Relaxed structures from a DFT study of these cases:
- an O vacancy with added 2 H near the interface of Al2O3 on Ga-terminated GaAs(001)
- an O vacancy near the interface of Al2O3 on Ga-terminated GaAs(001)

They can include metastable forms and reference structures, such as a clean host or a free molecule. Learned potentials proposed many of the starting structures, and made any amorphous part.

A periodic cell (Al56As48Ga56H4O94, charge -2), relaxed in r2SCAN:
258
Lattice="11.3358 0 0 0 11.3358 0 -0.0466 0.1965 31.2178" pbc="T T T"
Ga 8.645 8.705 0.165
Ga 2.563 8.814 0.238
Ga 8.152 2.751 0.28
O 1.733 4.091 0.262
Ga 5.784 5.503 0.348
Ga 0.119 11.241 0.322
Ga 5.258 0.47 0.5
Ga 2.857 2.9 0.995
As 9.819 4.282 1.373
As 1.262 7.134 1.475
As 7.071 7.254 1.488
As 4.104 10.038 1.695
As 9.895 10.036 1.747
As 1.343 1.307 1.904
As 6.969 1.436 1.88
As 4.372 4.421 1.971
Ga 8.465 5.713 2.91
Ga 11.219 2.934 2.974
Ga 2.697 5.823 3.046
Ga 5.61 8.581 2.993
Ga 11.303 8.508 3.056
Ga 8.456 11.354 3.206
Ga 5.708 2.937 3.34
Ga 2.789 11.319 3.289
As 1.335 4.303 4.429
As 9.859 7.084 4.434
As 9.864 1.529 4.502
As 4.183 7.194 4.455
As 7.007 9.916 4.518
As 4.212 1.467 4.603
As 7.153 4.399 4.565
As 1.339 9.891 4.577
Ga 11.272 0.06 5.908
Ga 2.749 2.907 5.928
Ga 11.286 5.701 5.883
Ga 5.611 5.766 5.891
Ga 8.457 8.495 5.9
Ga 8.493 2.911 5.967
Ga 2.803 8.531 5.96
Ga 5.641 11.368 5.972
As 1.361 1.45 7.343
As 7.07 1.469 7.336
As 4.215 4.317 7.298
As 1.382 7.09 7.313
As 9.873 9.945 7.296
As 9.912 4.299 7.363
As 7.035 7.121 7.353
As 4.214 9.948 7.362
Ga 5.625 2.883 8.725
Ga 2.811 5.706 8.742
Ga 11.318 8.536 8.714
Ga 8.483 11.364 8.731
Ga 11.295 2.861 8.783
Ga 8.465 5.693 8.768
Ga 5.634 8.543 8.787
Ga 2.79 11.356 8.769
As 4.236 1.438 10.136
As 1.412 4.275 10.141
As 9.909 7.126 10.134
As 9.887 1.409 10.184
As 7.042 4.265 10.174
As 4.201 7.124 10.184
As 1.386 9.912 10.184
As 7.085 9.963 10.157
Ga 2.789 2.814 11.533
Ga 0.007 5.71 11.536
Ga 8.443 2.811 11.597
Ga 5.647 5.724 11.578
Ga 8.511 8.539 11.551
Ga -0.011 11.338 11.608
Ga 5.665 11.368 11.568
Ga 2.804 8.517 11.662
As 9.942 4.248 12.888
As 4.189 4.252 12.892
As 1.431 1.398 12.993
As 7.094 7.162 12.953
As 9.921 9.897 13.03
As 4.281 9.977 13.008
As 7.036 1.398 13.068
As 1.361 7.067 13.057
Ga 8.588 5.725 14.24
Ga -0.001 2.856 14.333
Ga 5.53 2.881 14.373
Ga 2.789 5.552 14.402
Ga 5.714 8.577 14.427
Ga 0.001 8.53 14.537
Ga 8.484 11.256 14.467
Ga 2.879 11.372 14.461
As 7.092 4.344 15.53
As 4.298 7.014 15.611
As 9.949 1.412 15.754
As 4.136 1.596 15.949
As 1.328 4.173 15.869
As 9.888 6.971 15.878
As 1.644 9.818 15.885
As 7.107 9.908 16.037
Ga 8.299 2.8 16.86
Ga 0.309 0.158 16.988
Ga 5.76 5.72 17.005
Ga 5.816 0.355 17.173
Ga 0.331 5.937 17.316
Ga 8.203 8.002 17.329
Ga 2.994 8.082 17.373
H 1.865 6.774 17.493
Ga 2.395 2.723 17.562
O 7.015 1.734 17.867
H 0.331 7.926 17.927
H 5.032 4.735 17.989
O 6.681 7.104 17.962
O 1.298 1.286 18.201
O 8.71 3.659 18.43
O 11.021 10.616 18.508
O 4.381 8.423 18.633
O 4.758 11.194 18.64
O 11.253 5.067 18.924
O 9.237 8.215 18.933
Al 10.918 8.912 18.871
O 2.814 3.899 18.98
Al 7.539 2.432 19.47
Al 5.827 7.638 19.542
O 2.159 10.11 19.451
Al 1.048 11.414 19.632
Al 10.016 3.877 19.667
Al 3.823 9.751 19.72
Al 5.204 0.754 20.039
O 6.383 3.783 20.064
Al 4.359 4.057 20.057
Al 1.358 4.765 20.108
O 4.885 6.054 20.197
O 1.835 6.636 20.25
O 6.906 0.757 20.309
O 9.111 2.318 20.32
O 0.308 3.188 20.389
O 7.314 6.905 20.436
O 6.133 9.296 20.5
O 4.353 2.214 20.64
Al 8.806 7.766 20.639
O 11.204 8.632 20.626
Al 7.226 5.192 20.806
O 9.032 4.901 20.866
O 10.88 11.325 20.889
Al 3.43 6.707 20.998
O 1.824 0.991 21.08
O 3.817 8.447 21.116
Al 7.313 10.541 21.236
O 4.287 11 21.153
O 3.04 4.67 21.263
O 8.707 9.407 21.277
Al 9.715 1.183 21.409
Al 0.538 7.115 21.385
Al 0.878 2.297 21.749
O 0.293 5.336 21.663
Al 10.381 9.844 21.673
Al 3.415 1.151 21.76
O 9.824 7.143 22.084
Al 5.006 9.314 22.168
O 8.521 0.322 22.266
Al 9.971 5.291 22.394
O 6.719 5.224 22.522
O 10.734 1.913 22.677
O 2.088 2.868 22.903
O 3.496 6.581 22.891
O 6.429 10.378 22.874
Al 2.914 4.558 23.04
O 1.011 7.729 23.006
O 5.998 7.908 23.029
O 6.637 2.155 23.273
O 8.988 3.902 23.347
Al 5.353 6.223 23.304
O 3.951 0.894 23.43
O 10.711 9.725 23.402
Al 7.201 3.833 23.517
O 4.574 4.418 23.615
O 3.679 9.449 23.557
Al 7.617 0.399 23.78
Al 10.613 7.64 23.837
Al 2.617 7.959 23.766
O 10.624 5.85 24.04
Al 9.808 2.514 24.053
Al 7.087 8.923 24.067
O 1.467 0.749 24.307
Al 5.288 1.665 24.266
Al 3.049 10.934 24.433
Al 0.358 10.733 24.504
Al 1.51 2.646 24.649
O 1.987 4.535 24.609
O 8.2 10.239 24.598
O 8.755 7.851 24.684
O 8.724 1.441 24.871
O 11.128 3.13 25.017
O 1.736 9.741 25.025
O 5.262 6.323 25.065
O 6.376 0.555 25.223
O 6.772 4.243 25.167
Al 4.959 4.497 25.392
Al 10.87 4.857 25.424
O 4.623 2.689 25.509
O 2.317 7.24 25.469
Al 9.458 9.425 25.494
O 10.997 8.189 25.591
O 6.072 8.995 25.614
O 10.58 10.82 25.848
O 3.952 11.429 25.923
Al 2.23 5.531 26.056
Al 1.311 8.505 26.227
O 9.372 5.161 26.343
Al 5.827 7.369 26.325
Al 7.759 1.19 26.436
O 2.004 2.351 26.403
Al 5.615 10.563 26.363
Al 8.944 7.139 26.5
Al 3.672 1.757 26.606
Al 7.576 4.608 26.712
O 3.743 4.912 26.666
O 0.606 5.298 26.778
O 7.315 6.541 26.8
O 7.899 2.822 27.059
O 8.856 8.948 27.097
O 6.655 0.185 27.616
O 4.606 7.264 27.59
Al 10.512 11.117 27.574
O 9.049 0.716 27.814
Al 0.84 2.326 27.795
O 6.044 4.561 27.817
O 2.067 9.043 27.755
O 4.799 9.873 27.838
O 0.68 0.581 28.034
O 10.656 3.189 28.008
O 9.912 6.947 28.004
Al 10.386 5.212 28.112
O 4.332 1.703 28.217
Al 4.507 5.571 28.28
Al 8.994 2.69 28.446
Al 3.727 8.566 28.385
O 10.99 9.724 28.516
O 8.623 4.546 28.775
Al 9.633 8.578 28.768
Al 4.818 11.341 28.773
Al 1.406 10.372 28.923
O 1.847 2.861 29.136
O 3.029 5.405 29.133
Al 7.678 11.479 29.222
Al 6.944 4.88 29.31
O 3.005 11.315 29.291
Al 3.124 1.739 29.543
O 0.098 5.371 29.585
O 8.409 9.865 29.71
Al 1.707 4.599 29.81
O 5.678 6.058 29.751
O 8.265 1.867 29.883
O 3.503 8.493 30.061
O 5.997 11.462 30.083
H 10.751 0.936 30.403
O 9.773 7.749 30.465
O 1.164 10.134 30.701
O 6.878 4.217 30.931
O 3.945 1.982 31.055
Ga 10.839 6.279 31.143

A periodic cell (Al56As48Ga56H4O94, charge -2), relaxed in r2SCAN:
258
Lattice="11.3358 0 0 0 11.3358 0 -0.0466 0.1965 31.2178" pbc="T T T"
Ga 8.649 8.706 0.161
Ga 2.562 8.827 0.226
Ga 8.149 2.758 0.269
O 1.705 4.089 0.272
Ga 5.781 5.513 0.332
Ga 0.116 11.256 0.312
Ga 5.258 0.475 0.496
Ga 2.848 2.906 0.991
As 9.811 4.293 1.372
As 1.256 7.152 1.465
As 7.061 7.264 1.485
As 4.098 10.047 1.693
As 9.887 10.053 1.736
As 1.329 1.323 1.906
As 6.961 1.455 1.874
As 4.362 4.438 1.954
Ga 8.455 5.728 2.911
Ga 11.21 2.953 2.98
Ga 2.684 5.834 3.034
Ga 11.287 8.522 3.046
Ga 5.603 8.594 2.998
Ga 8.441 0.031 3.196
Ga 5.691 2.953 3.328
Ga 2.776 11.331 3.286
As 1.323 4.325 4.43
As 9.847 7.103 4.429
As 4.163 7.208 4.446
As 9.846 1.543 4.492
As 6.995 9.936 4.518
As 4.197 1.485 4.597
As 7.134 4.415 4.553
As 1.319 9.904 4.566
Ga 11.255 0.072 5.904
Ga 2.731 2.918 5.928
Ga 11.263 5.717 5.889
Ga 5.589 5.777 5.886
Ga 8.437 8.505 5.901
Ga 5.616 0.048 5.972
Ga 8.472 2.926 5.961
Ga 2.78 8.549 5.957
As 1.338 1.466 7.334
As 7.042 1.488 7.331
As 4.191 4.331 7.296
As 1.355 7.114 7.314
As 7.007 7.135 7.343
As 9.852 9.957 7.291
As 9.881 4.317 7.356
As 4.185 9.967 7.355
Ga 5.596 2.895 8.737
Ga 2.785 5.727 8.743
Ga 11.282 8.545 8.731
Ga 8.455 11.377 8.727
Ga 11.265 2.875 8.772
Ga 8.426 5.702 8.769
Ga 5.599 8.554 8.776
Ga 2.76 11.373 8.771
As 4.205 1.452 10.136
As 1.373 4.301 10.114
As 9.862 7.13 10.134
As 7.044 9.974 10.128
As 9.851 1.433 10.163
As 7.007 4.282 10.18
As 4.176 7.142 10.179
As 1.357 9.929 10.178
Ga 2.759 2.865 11.52
Ga 11.307 5.716 11.544
Ga 8.407 2.818 11.603
Ga 5.598 5.731 11.605
Ga 8.442 8.547 11.551
Ga 11.271 11.349 11.595
Ga 5.639 11.369 11.568
Ga 2.768 8.525 11.67
As 1.386 1.44 12.928
As 9.911 4.236 12.887
As 4.131 4.282 12.92
As 1.32 7.082 13.045
As 7.037 7.172 12.974
As 9.841 9.926 12.991
As 4.256 9.981 12.996
As 7.003 1.401 13.063
Ga 8.558 5.724 14.24
Ga 2.835 0.092 14.387
Ga 11.297 2.822 14.355
Ga 5.497 2.887 14.365
Ga 2.702 5.563 14.46
Ga 5.626 8.565 14.496
Ga 11.272 8.581 14.478
Ga 8.422 11.238 14.498
As 7.055 4.345 15.522
As 4.179 7.034 15.702
As 1.612 9.859 15.722
As 9.914 1.367 15.787
As 9.864 7.011 15.819
As 4.101 1.608 15.927
As 1.184 4.212 15.878
As 7.069 9.876 16.067
Ga 8.269 2.795 16.849
Ga 0.349 0.119 16.978
Ga 5.698 5.698 17.011
Ga 5.785 0.35 17.164
Ga 0.231 6.107 17.447
H 1.845 6.454 17.409
Ga 8.237 7.931 17.391
Ga 2.358 2.799 17.517
Ga 2.884 8.009 17.581
O 6.98 1.736 17.859
H 5.008 4.652 17.971
O 6.674 7.006 17.962
O 1.345 1.316 18.17
H 0.158 7.693 18.155
O 8.714 3.625 18.423
O 0.021 10.474 18.506
O 4.486 8.421 18.659
O 4.756 11.205 18.662
O 11.25 5.021 18.938
O 9.179 8.017 18.906
O 2.806 3.902 18.982
Al 0.92 8.977 18.975
Al 7.549 2.429 19.465
Al 5.866 7.594 19.534
Al 1.097 0.196 19.633
O 2.232 10.135 19.607
Al 10.014 3.863 19.67
Al 3.977 9.747 19.752
Al 5.239 0.774 20.05
Al 4.37 4.073 20.044
O 6.405 3.781 20.064
Al 1.367 4.733 20.101
O 4.876 6.017 20.181
O 6.94 0.751 20.297
O 9.108 2.332 20.346
O 1.85 6.617 20.257
O 0.31 3.154 20.395
O 7.279 6.909 20.52
O 6.133 9.315 20.522
O 4.381 2.229 20.646
Al 8.816 7.753 20.555
O 0.14 8.658 20.614
Al 7.234 5.185 20.821
O 10.908 11.377 20.824
O 9.039 4.907 20.872
Al 3.448 6.69 21.009
O 1.866 1.027 21.092
O 3.844 8.433 21.144
O 8.783 9.412 21.201
Al 7.366 10.527 21.228
O 4.331 11.021 21.176
O 3.048 4.658 21.272
Al 9.728 1.181 21.411
Al 0.539 7.087 21.403
Al 10.486 9.814 21.522
O 0.328 5.293 21.686
Al 3.457 1.168 21.772
Al 0.887 2.304 21.774
O 9.925 7.168 22.006
Al 5.047 9.296 22.193
O 8.532 0.323 22.266
Al 9.993 5.294 22.38
O 6.717 5.202 22.538
O 10.75 1.89 22.699
O 2.094 2.876 22.927
O 3.521 6.569 22.903
O 6.474 10.358 22.885
Al 2.913 4.564 23.047
O 1.048 7.683 23.035
O 6.017 7.896 23.061
O 6.65 2.149 23.279
O 9.006 3.898 23.349
Al 5.369 6.21 23.321
O 10.756 9.726 23.308
O 3.965 0.905 23.448
Al 7.222 3.822 23.523
O 4.566 4.404 23.641
O 3.711 9.45 23.575
Al 7.63 0.391 23.776
Al 10.648 7.675 23.797
Al 2.647 7.957 23.768
O 10.598 5.878 24.031
Al 9.82 2.511 24.058
Al 7.118 8.919 24.078
O 1.478 0.751 24.31
Al 5.303 1.675 24.277
Al 0.361 10.729 24.449
Al 3.059 10.937 24.436
O 1.97 4.554 24.615
O 8.219 10.25 24.62
Al 1.513 2.646 24.657
O 8.757 7.862 24.675
O 8.728 1.447 24.879
O 11.133 3.136 25.027
O 1.74 9.744 25.002
O 5.27 6.312 25.084
O 6.383 0.552 25.231
O 6.783 4.236 25.171
Al 4.965 4.491 25.408
Al 10.887 4.874 25.402
O 4.647 2.685 25.537
O 2.34 7.252 25.484
Al 9.47 9.423 25.498
O 11.002 8.203 25.573
O 6.091 8.993 25.627
O 10.602 10.817 25.823
O 3.955 11.424 25.937
Al 2.237 5.543 26.056
Al 1.32 8.52 26.21
O 9.387 5.163 26.342
Al 5.839 7.368 26.331
Al 7.763 1.193 26.433
O 2.015 2.356 26.408
Al 5.622 10.56 26.36
Al 8.959 7.136 26.487
Al 3.68 1.752 26.611
Al 7.589 4.61 26.706
O 3.739 4.911 26.681
O 0.609 5.311 26.78
O 7.331 6.541 26.805
O 7.908 2.823 27.069
O 8.868 8.949 27.099
Al 10.523 11.117 27.549
O 6.654 0.192 27.628
O 4.61 7.265 27.596
O 2.072 9.056 27.747
O 9.056 0.708 27.814
Al 0.849 2.329 27.793
O 6.054 4.567 27.819
O 4.812 9.872 27.845
O 0.685 0.585 28.029
O 10.668 3.193 28.015
O 9.927 6.951 28
Al 10.407 5.217 28.097
O 4.341 1.71 28.224
Al 4.517 5.571 28.281
Al 9.007 2.697 28.448
Al 3.73 8.573 28.378
O 10.993 9.733 28.515
O 8.641 4.551 28.784
Al 9.643 8.578 28.76
Al 4.84 11.349 28.764
Al 1.411 10.382 28.913
O 1.849 2.857 29.144
O 3.071 5.378 29.184
Al 7.69 11.48 29.218
Al 6.962 4.897 29.303
O 3.016 11.314 29.29
Al 3.131 1.738 29.541
O 0.112 5.382 29.584
O 5.707 6.085 29.745
O 8.41 9.86 29.715
Al 1.715 4.594 29.817
O 8.279 1.87 29.886
O 3.494 8.486 30.055
O 6.006 11.468 30.09
H 10.753 0.96 30.399
O 9.776 7.745 30.469
O 1.166 10.152 30.697
O 6.88 4.228 30.925
O 3.936 1.981 31.064
Ga 10.848 6.279 31.138

A periodic cell (Al56As48Ga56H4O94, charge -2), relaxed in r2SCAN:
258
Lattice="11.3358 0 0 0 11.3358 0 -0.0466 0.1965 31.2178" pbc="T T T"
Ga 8.636 8.704 0.172
Ga 2.555 8.812 0.245
Ga 8.144 2.749 0.287
O 1.723 4.089 0.269
Ga 0.111 11.239 0.329
Ga 5.775 5.502 0.354
Ga 5.25 0.468 0.507
Ga 2.849 2.899 1.002
As 9.81 4.28 1.38
As 1.254 7.133 1.482
As 7.062 7.252 1.495
As 4.096 10.037 1.702
As 9.887 10.035 1.754
As 1.335 1.306 1.911
As 6.96 1.434 1.887
As 4.363 4.42 1.977
Ga 8.456 5.712 2.917
Ga 11.211 2.933 2.981
Ga 5.602 8.579 3
Ga 2.689 5.822 3.053
Ga 11.294 8.507 3.063
Ga 8.447 11.353 3.213
Ga 5.7 2.936 3.346
Ga 2.781 11.317 3.295
As 1.327 4.301 4.436
As 9.851 7.083 4.441
As 9.855 1.528 4.508
As 4.175 7.193 4.462
As 6.999 9.915 4.525
As 4.204 1.466 4.61
As 7.145 4.398 4.571
As 1.33 9.89 4.584
Ga 11.264 0.059 5.915
Ga 2.741 2.906 5.935
Ga 11.277 5.7 5.89
Ga 5.603 5.764 5.897
Ga 8.449 8.494 5.907
Ga 8.485 2.91 5.974
Ga 2.795 8.53 5.967
Ga 5.632 11.367 5.979
As 1.353 1.449 7.35
As 7.062 1.468 7.343
As 4.207 4.315 7.305
As 1.374 7.089 7.32
As 9.865 9.944 7.303
As 9.903 4.298 7.369
As 7.026 7.12 7.36
As 4.205 9.947 7.368
Ga 5.616 2.881 8.732
Ga 2.803 5.705 8.749
Ga 11.31 8.534 8.721
Ga 8.475 11.363 8.738
Ga 11.287 2.859 8.789
Ga 8.456 5.692 8.775
Ga 5.626 8.542 8.794
Ga 2.781 11.354 8.775
As 4.228 1.436 10.142
As 1.404 4.274 10.147
As 9.901 7.124 10.141
As 9.878 1.408 10.19
As 7.034 4.263 10.181
As 4.192 7.123 10.191
As 1.378 9.911 10.19
As 7.076 9.961 10.163
Ga 2.78 2.813 11.539
Ga -0.001 5.709 11.543
Ga 8.434 2.81 11.604
Ga 5.639 5.723 11.585
Ga 8.503 8.538 11.557
Ga 11.316 11.337 11.614
Ga 5.656 11.366 11.575
Ga 2.795 8.516 11.669
As 9.934 4.247 12.895
As 4.179 4.251 12.898
As 1.423 1.397 12.999
As 7.086 7.161 12.96
As 9.912 9.896 13.036
As 4.272 9.976 13.015
As 7.027 1.397 13.075
As 1.353 7.066 13.064
Ga 8.579 5.724 14.246
Ga -0.01 2.853 14.34
Ga 5.521 2.88 14.38
Ga 2.78 5.55 14.41
Ga 5.705 8.575 14.434
Ga -0.009 8.53 14.543
Ga 8.475 11.255 14.474
Ga 2.87 11.371 14.467
As 7.083 4.343 15.536
As 4.289 7.013 15.618
As 9.94 1.41 15.761
As 1.318 4.171 15.876
As 9.88 6.97 15.884
As 1.635 9.818 15.89
As 4.127 1.595 15.956
As 7.098 9.906 16.044
Ga 8.29 2.799 16.866
Ga 0.301 0.157 16.994
Ga 5.752 5.72 17.011
Ga 5.807 0.353 17.179
Ga 0.323 5.936 17.324
Ga 8.196 8 17.336
Ga 2.984 8.081 17.381
H 1.858 6.767 17.5
Ga 2.386 2.721 17.569
O 7.006 1.732 17.874
H 0.324 7.921 17.937
H 5.026 4.733 17.995
O 6.674 7.102 17.968
O 1.289 1.285 18.207
O 8.701 3.658 18.436
O 11.013 10.614 18.514
O 4.374 8.421 18.64
O 4.749 11.192 18.646
O 11.244 5.065 18.931
O 9.229 8.215 18.94
Al 10.911 8.91 18.879
O 2.806 3.897 18.986
Al 7.53 2.43 19.476
Al 5.82 7.636 19.548
O 2.15 10.109 19.459
Al 1.039 11.413 19.639
Al 10.007 3.875 19.674
Al 3.814 9.749 19.726
Al 5.196 0.751 20.045
O 6.375 3.781 20.071
Al 4.35 4.055 20.063
Al 1.349 4.763 20.115
O 4.877 6.052 20.203
O 6.898 0.755 20.315
O 9.102 2.316 20.325
O 1.826 6.634 20.258
O 0.299 3.186 20.395
O 7.307 6.903 20.442
O 6.125 9.294 20.507
O 4.344 2.211 20.646
Al 8.799 7.765 20.646
O 11.196 8.63 20.633
Al 7.218 5.19 20.813
O 9.024 4.898 20.873
O 10.871 11.324 20.895
Al 3.421 6.705 21.004
O 1.815 0.989 21.086
O 3.808 8.445 21.123
Al 7.305 10.539 21.243
O 4.279 10.998 21.16
O 3.032 4.668 21.269
O 8.699 9.405 21.284
Al 9.706 1.182 21.415
Al 0.529 7.113 21.393
O 0.285 5.334 21.671
Al 10.373 9.842 21.68
Al 3.407 1.149 21.766
Al 0.869 2.296 21.756
O 9.816 7.141 22.09
Al 4.997 9.313 22.174
O 8.513 0.32 22.273
Al 9.963 5.289 22.401
O 6.711 5.222 22.529
O 10.726 1.911 22.684
O 2.079 2.867 22.909
O 3.487 6.579 22.897
O 6.421 10.376 22.881
Al 2.904 4.557 23.046
O 1.003 7.727 23.013
O 5.989 7.907 23.036
O 6.628 2.153 23.279
Al 5.344 6.221 23.31
O 3.942 0.892 23.436
O 8.979 3.9 23.354
O 10.703 9.724 23.409
Al 7.192 3.831 23.524
O 4.565 4.416 23.62
O 3.67 9.447 23.563
Al 7.608 0.397 23.787
Al 10.605 7.638 23.844
Al 2.608 7.957 23.772
O 10.615 5.848 24.048
Al 9.8 2.513 24.059
Al 7.079 8.922 24.073
O 1.458 0.747 24.314
Al 5.279 1.663 24.272
Al 3.04 10.933 24.44
Al 0.35 10.732 24.511
O 1.979 4.534 24.615
O 8.191 10.238 24.605
Al 1.502 2.645 24.656
O 8.747 7.85 24.69
O 8.715 1.439 24.878
O 11.119 3.128 25.024
O 1.727 9.74 25.032
O 5.252 6.322 25.07
O 6.367 0.554 25.23
O 6.762 4.24 25.173
Al 4.949 4.495 25.398
Al 10.861 4.855 25.432
O 4.613 2.687 25.515
O 2.309 7.238 25.475
Al 9.45 9.423 25.5
O 10.988 8.187 25.598
O 6.063 8.993 25.62
O 10.571 10.819 25.855
O 3.944 11.428 25.929
Al 2.222 5.529 26.063
Al 1.303 8.504 26.234
Al 5.818 7.367 26.331
Al 7.751 1.189 26.443
O 1.995 2.35 26.409
O 9.363 5.159 26.351
Al 5.607 10.562 26.369
Al 8.935 7.138 26.506
Al 3.664 1.755 26.612
Al 7.566 4.607 26.718
O 3.735 4.911 26.673
O 0.598 5.297 26.785
O 7.306 6.539 26.805
O 7.891 2.821 27.066
O 8.848 8.947 27.103
O 6.647 0.183 27.623
O 4.597 7.263 27.597
Al 10.503 11.116 27.581
O 9.04 0.714 27.821
Al 0.832 2.325 27.802
O 6.037 4.559 27.824
O 2.059 9.041 27.762
O 4.791 9.871 27.844
O 0.671 0.58 28.04
O 10.648 3.187 28.015
O 9.903 6.945 28.011
Al 10.377 5.21 28.121
O 4.324 1.701 28.223
Al 4.5 5.569 28.287
Al 3.719 8.565 28.391
Al 8.986 2.689 28.454
O 10.982 9.722 28.523
O 8.617 4.544 28.785
Al 9.624 8.576 28.775
Al 4.81 11.339 28.78
Al 1.398 10.37 28.93
O 1.839 2.859 29.143
O 3.024 5.401 29.143
Al 7.67 11.477 29.229
Al 6.937 4.879 29.317
O 2.997 11.313 29.298
Al 3.116 1.738 29.55
O 0.09 5.37 29.592
O 8.4 9.863 29.717
Al 1.699 4.598 29.817
O 5.672 6.058 29.757
O 8.257 1.865 29.89
O 3.495 8.491 30.067
O 5.989 11.461 30.09
H 10.743 0.934 30.409
O 9.765 7.748 30.473
O 1.156 10.133 30.707
O 6.869 4.216 30.938
O 3.937 1.98 31.062
Ga 10.831 6.278 31.15
